Calculated properties

r²SCAN+rVV10 gives C6H3KN2O4 (space group #9) a CBM effective mass of 2.30 m0.
r²SCAN predicts that CsLiPu2F8 (space group P2/m) has a net magnetization of 0.8 μB/atom.
r²SCAN predicts that Zr2Au4Al3 (space group #64) has a worst-axis ρ_0λ of 40.4 ×10⁻¹⁶ Ω m² and a transport spin polarisation of -6 %.
r²SCAN+rVV10 gives Ba2CdBiAs (space group #36) an electric field gradient V_zz at Cd of -5.16 ×10²¹ V/m², an EFG asymmetry (Cd) of 0.39, an electric field gradient V_zz at Bi of -56.0 ×10²¹ V/m², an EFG asymmetry (Bi) of 0.60, an absolute value of the nuclear quadrupole coupling constant of bismuth of 571 MHz and a highest ν_NQR(Bi) of 92.3 MHz.
r²SCAN predicts that RbReF6 (space group #166) has a calculated band gap of 0.3 eV.
r²SCAN predicts that Ca3Ni2In5 (space group P4/mbm) has an interband ε_2 at 3 eV of 9.8 and an interband ε_2 at 5 eV of 5.1.
r²SCAN predicts that AuPa(PO4)2 (space group #12) has a nearest-neighbour bond length d(P–O) of 1.50 Å, a nearest-neighbour bond length d(Au–O) of 2.01 Å and a nearest-neighbour bond length d(Pa–O) of 2.16 Å.
r²SCAN predicts that RbCd2F6 (space group P-31m) has an interband ε_2 at 0.5 eV of 3.8, an interband ε_2 at 0.75 eV of 0.05, an interband ε_2 at 1 eV of 0.34, an interband ε_2 at 1.25 eV of 3.9, an interband ε_2 at 1.5 eV of 4.0 and an interband ε_2 at 2 eV of 2.4.
r²SCAN gives SrCu10In (space group Pmmm) a cell volume per atom of 15 Å³/atom.
r²SCAN+rVV10 gives CuPuGeTe3 (space group #11) an absolute value of the nuclear quadrupole coupling constant of germanium of 21.5 MHz and a highest ν_NQR(Ge) of 3.50 MHz.
r²SCAN shifted to the HSE06 gap gives CuAm2(SO4)2(TeO3)2 (space group #2) a zero-frequency electronic refractive index of 1.82, an ε_inf of 3.33, a n at 589 nm of 1.86, a long-wavelength birefringence of 0.095, a double refraction for 589 nm light of 0.110 and an Abbe coefficient of 33.
HSE gives NaPa(AsO4)2 (space group #119) a calculated E_g (direct) of 4.74 eV, a calculated band gap including spin-orbit coupling of 4.50 eV and a calculated minimum direct band gap with spin-orbit coupling of 4.58 eV.